Simulation summary

According to one-shot HSE06 on r2SCAN+rVV10 orbitals and geometries, a free-standing (011) film of 8 cation layers cut from polar orthorhombic (Pca21) HfO2 (polar axis c, with 1 × (F⁻ added on the positive face and H⁺ added on the negative face) per 37 Å² cell) (remark: not checked against measurements; the bare film is only metastable; sensitive to the arrangement of H) has an ionisation potential shift relative to the clean slab (measured from the bulk valence band maximum, averaged over the two faces) of 1.10 eV. At the r2SCAN+rVV10 level, a free-standing (001) slab of tetragonal (P42/nmc) Hf0.5Zr0.5O2 with 2 cation layers (indexed on a 3.6 × 3.6 × 5.2 Å cell, Hf and Zr in alternate planes, with 2 H2O taken up on each face per 26 Å² cell) (remark: not checked against measurements; it may have no barrier to the lower form; the bare film was held to its symmetry; sensitive to the arrangement of H; only metastable) shows an ionisation potential shift relative to the clean slab (measured from the bulk valence band maximum, averaged over the two faces) of -1.77 eV. According to one-shot HSE06 on r2SCAN+rVV10 orbitals and geometries, a free-standing (110)-cut membrane of rutile-structured GeO2 (P42/mnm) comprising 4 cationic layers (2×1 cell, with 2 HCl taken up on each face per 36 Å² cell) (remark: not checked against measurements; sensitive to the arrangement of H) has an ionisation potential shift relative to the clean slab (measured from the bulk valence band maximum, averaged over the two faces) of -0.65 eV.